With r2SCAN + harmonic transition-state theory, we obtain for Cl_i migration in titanium disilicide (TiSi2) (Cmcm) (kick-out path with Cl replacing Si, parallel to [010], the direction of lowest diffusivity) (remark: not checked against measurements; one hop wasn't confirmed by a DFT saddle, so a barrier may be higher; most of the impurity would be trapped at vacancies, so a measured diffusivity would be lower; reaching this path from the most stable site may cost more) a log₁₀ D (D in m²/s) at 100 °C of -25.0, a log₁₀ D (D in m²/s) at 400 °C of -16.3, a log₁₀ D (D in m²/s) at 800 °C of -12.3, an activation energy for diffusion from the Arrhenius slope at 400 °C of 1.44 eV and a base-10 logarithm of the Arrhenius prefactor for diffusion in m²/s at 400 °C of -5.6.

Calculations on F_i migration in tungsten monocarbide (WC) (P-6m2) (migration through the C site with F kicking out its occupant, direction of minimum diffusivity, (001) in-plane) with RPBE + harmonic transition-state theory on rescaled r2SCAN geometries and vibrations (remark: not checked against measurements; a lower path may have been missed; most of the impurity would be trapped at vacancies, so a measured diffusivity would be lower) yield a log₁₀ D (D in m²/s) at 100 °C of -49.5, a log₁₀ D (D in m²/s) at 400 °C of -30.0, a log₁₀ D (D in m²/s) at 800 °C of -20.9, an activation energy for diffusion from the Arrhenius slope at 400 °C of 3.24 eV and a base-10 logarithm of the Arrhenius prefactor for diffusion in m²/s at 400 °C of -5.7.